With GGA-PBEsol, we obtain for the (111) surface of PdRu3 [Pm-3m] (4.4 Å film) an average nearest-neighbour interatomic distance of 2.550 Å, an extent of the slab's atomic coordinates along the surface normal of 2.248 Å and a minimum atomic pair distance r_min of 2.508 Å.
With vdW-DF2, we obtain for the (110) surface of Sn [Ia-3] (11.2 Å film, hydrogen-capped) a vacuum work function of 4.65 eV.
With vdW-DF-C09, we obtain for a chlorine atom occupying an oxygen lattice site (Cl_O) (site 2 of 2) in SrTiO3 [P4/mbm] (substitution level 1/18) (remark: doubtful: it includes the strain energy of another functional's geometry) a substitution energy of 3.68 eV.
Calculations on the (001) surface of CdSb4 [P21/c] (4.5 Å film) with GGA-PBE yield an IP of 4.24 eV.
Calculations on PbSiC2 [P3m1] with GGA-PBEsol yield an a-axis lattice constant of 3.392 Å and a c-axis lattice parameter of 16.91 Å.
Calculations on N substituting for O (4-fold site) in CaRhO3 [Cmcm] (5.56% N) with SCAN (remark: doubtful: the run may have ended in a false, metastable or unconverged electronic or spin state) yield an electronic density of states near the Fermi level (within about 0.4 eV) of 0.506 states/eV per atom, a net spin magnetisation per cell of 0.028 Bohr magnetons and a highest spin magnetic moment among all atomic sites of 0.010 Bohr magnetons.
With r2SCAN meta-GGA, we obtain for the TiRhCoAl(110) surface [P4mm] (6.4 Å thick film) an electronic density of states near the Fermi level (within about 0.2 eV) of 0.527 states/eV per atom.
With PBE+D3(BJ), we obtain for a phosphorus atom occupying a sulfur lattice site (P_S) (site 3 of 6) in MoWS3Se [P3m1] (16.7% P-doped) a calculated energy gap between occupied and unoccupied states of 0.000 eV.
With DFT-LDA, we obtain for an arsenic atom occupying a selenium lattice site (As_Se) (next to 3 Mo) in SnMoSe4 [P-6m2] (substitution level 1/16) an electronic density of states near the Fermi level (within about 0.4 eV) of 0.303 states/eV per atom.
Calculations on the rutile HfO2(100) surface [P42/mnm] (9.6 Å thick film) with DFT-LDA yield an IP of 8.01 eV.
With GGA-PBE, we obtain for the BiAs(100) surface [C2/m] (14.4 Å thick film) an electronic density of states near the Fermi level (within about 0.2 eV) of 0.158 states/eV per atom.
With GGA-PBEsol, we obtain for LaTi3Si4 [Pm] (remark: doubtful: it includes the strain energy of another functional's geometry) a formation energy from the elements of -0.60 eV/atom.